Simulation summary

According to r2SCAN+rVV10, Ca₂In₂Bi₃ (space group C2/m) has a mean net atomic charge of Ca from Bader analysis of 1.40 e, a mean net atomic charge of In from Bader analysis of 0.29 e and a mean net atomic charge of Bi from Bader analysis of -1.13 e.
At the DFT (r2SCAN) level, NbVGe4 (space group C2/m) shows a mean net atomic charge of Nb from Bader analysis of 0.95 e, a mean net atomic charge of V from Bader analysis of 0.94 e and a mean net atomic charge of Ge from Bader analysis of -0.47 e.
At the DFT (r2SCAN) level, V3PtC (space group Pm-3m) shows a mean net atomic charge of V from Bader analysis of 1.29 e, a mean net atomic charge of Pt from Bader analysis of -1.87 e and a mean net atomic charge of C from Bader analysis of -1.99 e.
According to r2SCAN+U, K₃CdPu₂O₉ (space group Cm) has a mean net atomic charge of K from Bader analysis of 0.86 e, a mean net atomic charge of Cd from Bader analysis of 1.41 e, a mean net atomic charge of Pu from Bader analysis of 2.70 e and a mean net atomic charge of O from Bader analysis of -1.04 e.
According to DFT (r2SCAN), Sr₆CaH₁₂ (space group R3̄) has a mean net atomic charge of Sr from Bader analysis of 1.42 e, a mean net atomic charge of Ca from Bader analysis of 1.43 e and a mean net atomic charge of H from Bader analysis of -0.82 e.
At the DFT (r2SCAN) level, Pd₁₂Sn₃Bi (space group P4/mmm) shows a mean net atomic charge of Pd from Bader analysis of -0.27 e, a mean net atomic charge of Sn from Bader analysis of 0.86 e and a mean net atomic charge of Bi from Bader analysis of 0.68 e.
At the r2SCAN+rVV10 level, LaIn₃Cl₆ (space group P2₁/c) shows a mean net atomic charge of La from Bader analysis of 2.10 e, a mean net atomic charge of In from Bader analysis of 0.80 e and a mean net atomic charge of Cl from Bader analysis of -0.75 e.
According to DFT (r2SCAN), Ba₂MnS₃F₂ (space group Pnma) has a mean net atomic charge of Ba from Bader analysis of 1.62 e, a mean net atomic charge of Mn from Bader analysis of 1.25 e, a mean net atomic charge of S from Bader analysis of -0.93 e and a mean net atomic charge of F from Bader analysis of -0.85 e.
According to DFT (r2SCAN), La6InGe2S14 (space group P3) has a mean net atomic charge of La from Bader analysis of 1.95 e, a mean net atomic charge of In from Bader analysis of 1.34 e, a mean net atomic charge of Ge from Bader analysis of 1.30 e and a mean net atomic charge of S from Bader analysis of -1.12 e.
According to DFT (r2SCAN), KGeH2 (space group P1) has a mean net atomic charge of K from Bader analysis of 0.82 e, a mean net atomic charge of Ge from Bader analysis of 0.11 e and a mean net atomic charge of H from Bader analysis of -0.47 e.
According to DFT (r2SCAN), V₄CrCo (space group P4/mmm) has a mean net atomic charge of V from Bader analysis of 0.37 e, a mean net atomic charge of Cr from Bader analysis of -0.46 e and a mean net atomic charge of Co from Bader analysis of -1.03 e.
At the DFT (r2SCAN) level, Sc₄IrCu₂Al (space group R3̄m) shows a mean net atomic charge of Sc from Bader analysis of 1.50 e, a mean net atomic charge of Ir from Bader analysis of -2.52 e, a mean net atomic charge of Cu from Bader analysis of -1.18 e and a mean net atomic charge of Al from Bader analysis of -1.09 e.
According to DFT (r2SCAN), NbPdBi (space group I4/mmm) has a mean net atomic charge of Nb from Bader analysis of 0.80 e, a mean net atomic charge of Pd from Bader analysis of -0.77 e and a mean net atomic charge of Bi from Bader analysis of -0.03 e.
At the DFT (r2SCAN) level, Fe₄Co (space group I4/mmm) shows a mean net atomic charge of Fe from Bader analysis of 0.06 e and a mean net atomic charge of Co from Bader analysis of -0.26 e.
According to r2SCAN+rVV10, BaGaSb₃ (space group Cc) has a mean net atomic charge of Ba from Bader analysis of 1.35 e, a mean net atomic charge of Ga from Bader analysis of 0.20 e and a mean net atomic charge of Sb from Bader analysis of -0.51 e.
At the DFT (r2SCAN) level, Li₃YSc₂Se₆ (space group C2/m) shows a mean net atomic charge of Li from Bader analysis of 0.91 e, a mean net atomic charge of Y from Bader analysis of 1.95 e, a mean net atomic charge of Sc from Bader analysis of 1.82 e and a mean net atomic charge of Se from Bader analysis of -1.39 e.